[DFT (r2SCAN)] tetragonal Y4AlSe3 (space group I4/mmm, No. 139), (001) slab: E_surf = 0.69 J m⁻²
[DFT (r2SCAN)] LuSnSbO6 (space group P312): volume = 12.7 A^3/atom
[RPBE] rhombohedral Ca2Pd3Ga (space group R-3m, No. 166), slab: large: RPBE adsorption energy of OH = -1.35 eV
[DFT (r2SCAN)] tetragonal Rb2SeCl4 (space group I4/mmm, No. 139), (301) slab: E_surf = 0.15 J m⁻²
[DFT (r2SCAN)] orthorhombic Sr3MoN4 (space group Pbca, No. 61): calculated density = 4.67 g/cc, energy above the lowest-energy combination of other phases = -65 meV per atom, cohesion energy = 4.89 eV atom⁻¹
[DFT-PBEsol] trigonal Bi4InTe7 (space group P-3m1, No. 164): calculated density = 7.79 g/cc, energy above the lowest-energy combination of other phases = 5 meV per atom, DOS at the Fermi level = 0.40 per eV per atom
[r2SCAN+rVV10, harmonic] orthorhombic BiScSe3 (space group Pnma, No. 62): lowest Γ-point optical phonon frequency (r2SCAN, negative if imaginary) = 25 cm-1, r2SCAN frequency of the highest-lying Γ phonon before the LO-TO correction = 283 cm-1, r2SCAN minimum phonon frequency ω_min over cell-doubling modes (< 0 if imaginary) = 17 cm-1, largest imaginary phonon frequency (r2SCAN, given as negative, 0 if none) = 0 cm-1, upper limit of the r2SCAN phonon spectrum = 288 cm-1, avg. phonon freq. (DFT, r2SCAN) = 137 cm-1
[r2SCAN+rVV10] Li2CdSnTe4 (space group I-4): B0 = 27 GPa
[hybrid DFT (HSE06)] orthorhombic K2P2S6 (space group Immm, No. 71): calculated E_gap = 2.73 eV
[DFT (r2SCAN)] Ta2V3C4 (space group C2/m), dilute P solute: enthalpy of solution of P substituting for C = 0.77 eV, C-site substitutional solution enthalpy of P at solute saturation = 2.37 eV, change in supercell volume on replacing one carbon atom with phosphorus = 9.5 Å3
[r2SCAN+rVV10] monoclinic CuTaO3 (space group C2/m, No. 12), (001) slab (remark: about 0.5 eV more on a face of like energy; a learned potential puts a cut that couldn't be used 0.13 J/m² lower): electron affinity (semilocal DFT) = 3.72 eV, depth of the valence band maximum below the vacuum level in semilocal DFT = 5.53 eV
[HSEsol] triclinic Y6Bi17TcO36 (space group P1, No. 1): E_form = -1.75 eV atom⁻¹
[hybrid DFT (HSE06)] tetragonal Ag6SiO4(SeO4) (space group I4_1/amd, No. 141): calculated smallest direct band-gap energy Eg,dir = 0.81 eV, calculated energy gap including spin-orbit interaction = 0.81 eV
[DFT (r2SCAN)] trigonal Y12Si5S28 (space group P3, No. 143): shear modulus μ = 34 GPa, E-modulus = 87 GPa
[BEEF-vdW, on RPBE's structures] Sc3Se (space group Pnma), (031) surface, slab: large: O adsorption energy (BEEF-vdW) = -4.05 eV
[DFT (r2SCAN)] rhombohedral Ru2Pt3 (space group R-3m, No. 166): E_form = -0.01 eV atom⁻¹
[HSE06, as a correction to r2SCAN+rVV10] trigonal PrCrTeO6 (space group P-31c, No. 163), (10-12) slab (remark: 4f levels left out): ionization energy (HSE06) = 7.38 eV, E_vac − E_CBM (HSE06, most stable face) = 2.97 eV
[hybrid DFT (HSE06)] tetragonal Cs2HgSnTe4 (space group I-42m, No. 121): calculated smallest direct band-gap energy Eg,dir = 1.82 eV, calculated energy gap including spin-orbit interaction = 1.06 eV
[r2SCAN, from the Fermi surface] hexagonal Er2Rh12Ge7 (space group P-6, No. 174): average plasma frequency = 2.10 eV
[r2SCAN+U] Mn5O8 (space group C2/m), neutral Mn vacancy: vacancy-induced change in total magnetic moment = 3 μ_B
[r2SCAN+U+rVV10] In3CrO6 (space group R-3) (remark: the magnetic order is undecided): net spin moment = 0.00 μB per atom
[the study of adsorption in HSE06+D4 (starting from r2SCAN's structures)] zinc blende gallium arsenide (space group F-43m, No. 216), (110) slab: ΔE_ads(CO) at the HSE06-D4 level = -0.43 eV
[DD-r2SCANH with spin-orbit coupling] AlGeTe (space group R-3m): calculated E_gap = 1.35 eV
[DFT (r2SCAN)] tetragonal La8MgHf15Ir16 (space group P-4m2, No. 115): net spin moment = 0.00 μB per atom